Calculations on the Y-Si pair (YZr–SiZr) in monoclinic zirconium oxide (P2_1/c, monoclinic) with HSE06 yield an E_bind (positive = bound) for Fermi energy at mid-gap of 0.45 eV and an E_bind (positive = bound) for neutral pair from neutral constituents of 0.80 eV.
With r²SCAN, we obtain for Nb2GeSiSb2 (100) (P-4m2, tetragonal) (terminated by half a plane of NbGeSb over NbSiSb) an outward shift δz of outer Nb atoms with respect to mid-slab of -0.24 angstrom, an outward shift δz of outer Ge atoms with respect to mid-slab of -0.09 angstrom and an outward shift δz of outer Sb atoms with respect to mid-slab of 0.04 angstrom.
With HSE06, we obtain for BiN3O9 (P2_1/c, monoclinic) a calculated monolayer band gap of 5.15 eV.
With r²SCAN, we obtain for Cu2CaO4 (111) (Pmna, orthorhombic) (terminated by O over Cu) a specific surface energy of 0.95 J m⁻².
With r²SCAN+rVV10, we obtain for As2Te2Se (0001) (R-3m, rhombohedral) (terminated by Te over As) an outward shift δz of outer Te atoms with respect to mid-slab of -0.02 angstrom.
With HSE06, we obtain for Sn on Ga's site next to Te on As's site in zinc-blende GaAs (F-43m) a total magnetisation (charge state +2) of 0 μB and a total magnetisation (charge state 0) of 0 μB.
Calculations on Sb vacancy in Ba2GeSb4S10 (P42/mbc) (site 8h at 0.13 0.41 0, in the growth that favours it most) with r²SCAN+rVV10 with HSE06 band edges (remark: further charges may be stable) yield a defect formation energy at mid-gap of 0.87 eV.
With r²SCAN, we obtain for C on Si's site next to C on Si's site in 3C-SiC (F-43m) an energy of the lowest-lying structure found with net charge 0 and pair distance 4.36 Å, referenced to the closest pair of -0.04 eV.
Calculations on a chemically disordered alloy of AgInSe1.25S0.75 (I-42d, tetragonal) with HSE06 yield a bandgap calculated with spin–orbit coupling (SOC) of 1.10 eV and a calculated band gap bowing parameter of 0.02 eV.
With r²SCAN, we obtain for the (11-20) surface of Li8SiO6 (P63cm) (ending in O over 3 Li (out of Li3O) and Li2O2) a specific surface energy of 1.06 J m⁻².
With r²SCAN+U, we obtain for the (011) surface plane of wilhelmkleinite (ZnFe2As2O10H2) (terminated by O over half a plane of Zn and OH, from the bulk band edges) an E_vac − E_CBM of 5.02 eV.
With r²SCAN, we obtain for Rh3PrC (111) (Pm-3m, cubic) (terminated by half a plane of C over PrRh3) a direction-averaged surface stress (tensile positive) of 2.3 N/m.
Calculations on Ag vacancy in Ag2Ga2Se3S (C2) with DD-RSH-CAM yield a charge-state transition level (0/1−) referenced to the VBM of 0.06 eV and a charge-state transition level (0/1−) under the CBM of 2.05 eV.
With r²SCAN, we obtain for SnPdSrGe2 (001) (I4mm, tetragonal) (terminated by half a plane of Sr over Sn and, on the other side, terminated by half a plane of Sr over Pd) a surface energy averaged over both terminations of 0.85 J m⁻² and a mean tensile surface stress averaged over in-plane directions of 0.3 N/m.
With r²SCAN with HSE06 band edges, we obtain for the O vacancy (VO) in BGO (bismuth orthogermanate) (growth conditions most conducive to defect formation) (remark: further charges may be stable) a defect formation energy at mid-gap of 1.11 eV.
Calculations on AlPdTe4 (C2/m, monoclinic) with r²SCAN+rVV10 yield a DOS at EF with SOC of 0.40 per eV per atom.
Calculations on the vanadium vacancy (Vac_V) in indium orthovanadate-V with HSE06 (remark: further charges may be stable) yield a charge-state transition level (3+/2+) referenced to the VBM of 0.62 eV, a charge-state transition level (3+/2+) under the CBM of 2.42 eV, a charge-state transition level (2+/1+) referenced to the VBM of 1.10 eV, a charge-state transition level (2+/1+) under the CBM of 1.93 eV, a charge-state transition level (1+/0) referenced to the VBM of 1.43 eV and a charge-state transition level (1+/0) under the CBM of 1.61 eV.
With r²SCAN+rVV10 with HSE06 band edges, we obtain for Ga incorporated on the Ge sublattice (GaGe) in Ge3TeSe2 (P3m1, trigonal) (1c site (2/3, 1/3, 0.68), most favorable growth conditions for the defect) a charge-state 0 formation energy (EF at the VB maximum) of 0.85 eV and a charge-state -1 formation energy (EF at the VB maximum) of 0.85 eV.
With r²SCAN, we obtain for Sb interstitial migration in rutile titanium(IV) oxide (net charge +5) (remark: r2SCAN's barrier changed by -0.58 eV from the smaller supercell to the larger, so it may not be converged in the cell's size) a migration energy barrier Em parallel to the (0 0 1) plane of 1.58 eV and a three-dimensional diffusion barrier (upper limit) of 2.09 eV.
With r²SCAN, we obtain for dilute-limit Ru incorporation in ordered TiGe0.5Si1.5 (Pmmn, orthorhombic) (remark: it replaces Si; with a chemical potential of -0.05 eV for the replaced atom) a solution enthalpy referenced to the pure solute element of -0.26 eV.
With r²SCAN with HSE06 band edges, we obtain for a Hf self-interstitial (Hf_i) in SnHf3O8 (P2, monoclinic) (remark: further charges may be stable) a 0–0 transition energy for hole capture starting from charge state +2 of 2.75 eV, a Franck–Condon shift for hole capture at charge +2 of 1.09 eV, an average vibrational quantum for hole capture by a center of charge +2 of 65 meV, a Huang–Rhys factor S (lower bound, hole capture, q = +2) of 16.8, a classical nonradiative hole-trapping barrier (defect charge +2 before capture) of 0.63 eV and a peak emission energy Eem for hole capture at charge +2 (if radiative) of 1.66 eV.
With r²SCAN with HSE06 band edges, we obtain for N incorporated on the S sublattice (NS) in In2Cu2SeS3 (C2, monoclinic) (Wyckoff position 2b at (0, 0.21, 0.5), most favourable chemical potential limit for the defect) a defect formation energy at mid-gap of 2.67 eV.
With r²SCAN with HSE06 band edges, we obtain for a Mo-on-Zn antisite defect (MoZn) in double perovskite MoZnBa2O6 (growth conditions most conducive to defect formation) a charge-state +4 formation energy (EF at the VB maximum) of -13.02 eV, a charge-state +2 formation energy (EF at the VB maximum) of -6.20 eV and a charge-state +1 formation energy (EF at the VB maximum) of -3.06 eV.
Calculations on Lu2Ge2O7 (lutetium digermanate) (P4_12_12, tetragonal) with r²SCAN yield a distance between the nearest germanium and oxygen atoms of 1.74 angstrom and a distance between the nearest lutetium and oxygen atoms of 2.18 angstrom.